{"formula": "tetragonal Sn2Ru", "sg": "I4/mcm", "xc": "PBEsol", "magnetic moment [μB/atom]": 0.00}
{"formula": "monoclinic Zn10Pd3", "sg": "Cm", "xc": "r2SCAN", "mass per unit volume [g/cc]": 8.76, "ΔE vs. competing phases [meV/atom]": 7, "atomization energy per atom [eV per atom]": 2.42, "DOS(E_F) [per eV per atom]": 0.26}
{"formula": "rhombohedral TlGeS", "sg": "R-3m", "xc": "vdW-DF3-opt2", "magnetic moment [μB/atom]": 0.00}
{"formula": "NiAs-type TiSb", "sg": "P63/mmc", "case": "(10-12) surface plane", "xc": "r2SCAN", "specific surface energy [J/m2]": 1.15}